Simulation summary

[r²SCAN] InGaZnO4 quenched into the amorphous state at 3 K ps⁻¹, O atom (bonded to 2 Ga and 1 Zn; 3.96 Å from the defect) at an O vacancy holding one H (charge -1; as H on metal; the missing O was bonded to 2 In and 1 Ga; nearest metals Ga at 1.5 Å, In at 1.8 Å, In at 2.3 Å, Zn at 3.1 Å and Zn at 3.2 Å) (remark: such values missed their lab check; a learned potential made the glass; it may ionize in a larger cell; metals trap two of the electrons, and in HSE06 such forms are almost never as stable as charge +1): quadrupole coupling C_Q of ¹⁷O = 6.01 MHz, field-gradient asymmetry η = 0.38